Simulation summary

* a-Al₂O₃ (7.2 OH/nm²), Cl atom (no bond to the surface; accepting 2 H bonds from O) of reacted Si(nPr)Cl3 (split into C3H7Cl2Si (on O) and Cl (with no bond to the surface)), adsorbed at a surface density of 0.90 × 10¹⁴ per cm²: HSE06 ΔSCF on r²SCAN+rVV10 geometries (remark: not checked against measurements; one small patch, and a learned potential made the glass; the surface is metastable, as it has a lower form; other products may be lower) core-level Cl 2p3/2 binding-energy shift (relative to Cl bonded to Si in gaseous Si(nPr)Cl3) -3.28 eV
* H₂S on unpassivated amorphous HfO₂, coverage 0.84 per nm², reacted: split into SH (on Hf) and H (on O), 1 S-H bond opened: RPBE-D3//r²SCAN+rVV10 (remark: not checked against measurements; one small patch, and a learned potential made the glass; other products may be lower) adsorption energy of the reacted state relative to the gas-phase molecule (negative if exothermic) -1.70 eV
* gas-phase reaction chd → cyclo[CH2CHCHCHCHCH] + H, chd: 1,3-cyclohexadiene: r²SCAN+rVV10//PBE0-D3(BJ) 298 K enthalpy of reaction 284.4 kJ mol⁻¹
* GaN (wurtzite), Si content 6.25% of cation sites, compensating cation vacancies 2.08% of cation sites, zero pressure, one Ga₄₄Si₃N₄₈ SQS: r²SCAN+rVV10 ρ 5.932 g/cc, effective polar optical phonon frequency in the plane normal to c 554 cm⁻¹, effective polar optical phonon frequency parallel to the c axis 536 cm⁻¹